DFT results

1. H at the Σ19 (331)[1-10] symmetric tilt grain boundary in fcc Cu, with 0.9 solute atoms per square nanometre: r²SCAN (remark: this method missed its lab check) segregation energy from its most stable site in bulk Cu (negative if bound) (most stable site) -0.26 eV